[r2SCAN meta-GGA] Ti4MoC4N (R-3m, No. 166): interband imaginary permittivity ε″ at 3 eV = 16, interband imaginary permittivity ε″ at 5 eV = 11
[r²SCAN+rVV10] CsRb2CdBr5 (I4/mcm): valence-band hole effective mass within the ab plane = 6.4 m0, effective hole mass along the crystallographic c axis = 3.0 m0